Simulation summary

TiGeO₄ [#119], -1% biaxial strain in the (001) plane; r2SCAN; energy relative to the unstrained structure: 2.200 meV/atom; ⟨σ_∥⟩ (tension positive): -3.328 GPa
4H-SiC [P63mc], -3.6% biaxial strain in the (0001) plane, other dimensions held; LDA; energy relative to the unstrained structure: 56.35 meV/atom; ⟨σ_∥⟩ (tension positive): -26.47 GPa
Ga₅P₃Sb₂ [#160], +1.6% uniaxial strain along [11-20]; LDA; energy relative to the unstrained structure: 1.859 meV/atom; uniaxial normal stress (compression negative): 1.598 GPa
zinc-blende ZnTe, +1% uniaxial strain along [111]; rMS-RPBEl; energy relative to the unstrained structure: 1.044 meV/atom; uniaxial normal stress (compression negative): 1.037 GPa
Pb₃Sn₂Se₄Te [#160], +6.75% shear strain between [0001] and [1-100]; HISS (remark: doubtful: the cells may differ in a second way, such as a distortion that only some of them made, so their differences needn't come from the stated change); energy relative to the unstrained structure: 11.86 meV/atom; shear stress: 2.384 GPa
AlB₃P₄ [#8], +1.6% biaxial strain in the (010) plane, other dimensions held; AM05; energy relative to the unstrained structure: 7.481 meV/atom; ⟨σ_∥⟩ (tension positive): 5.277 GPa
Cd3In2GaP3Se3 [Cm], +1.6% biaxial strain in the (010) plane, other dimensions held; r2SCAN; energy relative to the unstrained structure: 5.928 meV/atom; ⟨σ_∥⟩ (tension positive): 2.198 GPa
Th2NAsO [P3m1], +1% biaxial strain in the (0001) plane; r2SCAN+D3(BJ)-ATM; energy relative to the unstrained structure: 2.947 meV/atom; ⟨σ_∥⟩ (tension positive): 2.339 GPa
Cd₄ZnSTe₄ [#160], -1.5% biaxial strain in the (11-20) plane, other dimensions held; LDA; energy relative to the unstrained structure: 5.013 meV/atom; ⟨σ_∥⟩ (tension positive): -1.815 GPa
As₂Se₃ [#164], +1.6% biaxial strain in the (0001) plane; SevenNet-l3i5+D3(BJ) (machine-learned potential); energy relative to the unstrained structure: 3.153 meV/atom; ⟨σ_∥⟩ (tension positive): 1.329 GPa
GaAl₄N₂P₃ [#119], -3.6% biaxial strain in the (001) plane, other dimensions held; PET-OMat-S (machine-learned potential); energy relative to the unstrained structure: 35.10 meV/atom; ⟨σ_∥⟩ (tension positive): -10.52 GPa
MgHg₂Zn₃Te₆ [#156], -3.6% uniaxial strain along [0001]; PET-OMAD-S+D3(BJ) (machine-learned potential); energy relative to the unstrained structure: 8.380 meV/atom; uniaxial normal stress (compression negative): -2.462 GPa